First-principles data

Compound, Space group, System, Theory, Largest Cl–ligand distance in the first coordination shell [Å], Volumetric change [%]
PdS2Cl6, P-1, at 4 GPa, HSE06+D3, 2.288, -18.90